Simulation summary

## supported niobium cluster of 4 atoms on uncovered CoSi2(111) (Si-Co-Si trilayer-terminated), lowest heaped or upright form
r²SCAN+rVV10 results
d_min(Nb-Nb) in the cluster: 2.59 angstrom
shortest distance to a surface Si atom: 2.52 angstrom
Bader charge transfer from the cluster to the support (positive when the cluster loses electrons): 2.45 e
net Hirshfeld spin moment of the cluster: 0.0 Bohr magnetons
adhesion energy of the cluster to the support, without cluster relaxation energy (positive = attractive): 15.60 eV

## graphene-supported Nb_4 cluster, lowest heaped or upright form
r²SCAN+rVV10 results
d_min(Nb-Nb) in the cluster: 2.54 angstrom
shortest distance to a surface C atom: 2.40 angstrom
Bader charge transfer from the cluster to the support (positive when the cluster loses electrons): 1.42 e
net Hirshfeld spin moment of the cluster: 1.1 Bohr magnetons
adhesion energy of the cluster to the support, without cluster relaxation energy (positive = attractive): 3.05 eV

## a 2-atom Nb cluster on bare TaC(100), lowest flat-lying form
r²SCAN+rVV10 results
d_min(Nb-Nb) in the cluster: 2.32 angstrom
shortest distance to a surface C atom: 2.06 angstrom
Bader charge transfer from the cluster to the support (positive when the cluster loses electrons): 0.66 e
net Hirshfeld spin moment of the cluster: 0.4 Bohr magnetons
adhesion energy of the cluster to the support, without cluster relaxation energy (positive = attractive): 7.43 eV